Simulation summary

| formula | symmetry | system | functional | remark | surface energy [J/m²] |
|---|---|---|---|---|---|
| BaTiBi3 | P63/mmc | (10-10) surface, 19.5 Å film | PET-OMAD-S (machine-learned potential) | - | 0.24 |
| (10-10) Pd6SiSb2 surface | P-62m, no. 189 | 18.1 Å film | r2SCAN+SOC | doubtful: it includes the strain energy of another functional's geometry | 0.84 |
| (1 1 0) ScPd6Ga2 surface | C2/m, no. 12 | 7.7 Å film | DFT (r2SCAN) | - | 1.44 |
| (11-20) ordered InAs0.2Sb0.8 surface | R-3m, no. 166 | 4.2 Å film | DFT (r2SCAN) | doubtful: it includes the strain energy of another functional's geometry | 0.29 |
| TaW3N4 | P-6m2 | (11-20) surface, 4.3 Å film | r2SCAN+SOC | doubtful: it includes the strain energy of another functional's geometry | 2.37 |
| Mg6In2N | Fm-3m | (111) surface, 15.3 Å film | HSEsol | doubtful: it includes the strain energy of another functional's geometry | 0.67 |
| (0 1 0) ordered Ga0.4Al0.6As surface | Cm, no. 8 | 8.0 Å film | DFT-PBEsol | - | 0.75 |
| yttrium tantalate (YTaO4) | Pmn21, no. 31 | (1 0 0) surface, 8.9 Å film | vdW-DF3-opt2 | doubtful: it includes the strain energy of another functional's geometry | 1.26 |